Calculated properties

Formula, Space group, System, Functional, Result
Ge4S3Se5, C2, +2% biaxial strain in the (001) plane, SevenNet-l3i5 (machine-learned potential), ΔE vs. the undeformed cell 2.727 meV atom⁻¹; mean in-plane normal stress in the tension-positive convention 0.756 GPa
CoNi3Si4, R3, -2% equibiaxial strain in (0001), PBEsol, mean density of states in a window of roughly ±0.2 eV centred on EF 0.298 states/eV per atom
AgLiNbO6Ta, R3, -, HSE06@PBE, computed energy gap 4.1 eV
cotunnite-type H2Sr, -, -, HSE06@PBE, computed minimum direct band gap 4.957 eV